Q: What does transition-state theory on rev-vdW-DF2//r²SCAN+rVV10 give for the reaction O-H* + MoCl5 → O-MoCl4* + HCl on aminated (001) surface of monoclinic HfO2 with bridging NH2 and OH densities of 3.8 and 3.8 nm⁻², respectively (1.06 nm² cell, gas at 10 Pa) (remark: this method missed its lab check on sticking probabilities; the adsorbed molecule has a nearly broken bond; the slab has a lower form; with estimated vibrations)?
A: The Arrhenius activation energy of the reaction from the adsorbed state (250 °C) is 0.55 eV and the log10 of the rate constant of the reaction from the adsorbed state in s⁻¹ (250 °C) is 8.3.

Task: estimate the transition-state theory on rev-vdW-DF2//r²SCAN+rVV10 result for the reaction Mo(cht)(CO)3 → Mo(cht)(CO)2* + CO* (Mo(cht)(CO)3 = tricarbonyl(cycloheptatriene)molybdenum) at a full inhibitor layer of pyridine (bound by pyridine → C5H4N* + ½ H2; 4.7 per nm²) on clean (110) facet of W (1.48 nm² cell, gas at 10 Pa) (remark: not checked against measurements; a higher saddle may lie on the way; the inhibitors move aside, over an unknown barrier; with estimated vibrations).
Answer: Arrhenius activation energy of the reaction from the adsorbed state (250 °C) 2.71 eV, log10 of the rate constant of the reaction from the adsorbed state in s⁻¹ (250 °C) -16.4, log10 of the reverse rate constant in s⁻¹ (250 °C) -9.9 and log10 of the reaction probability per collision (250 °C) -30.3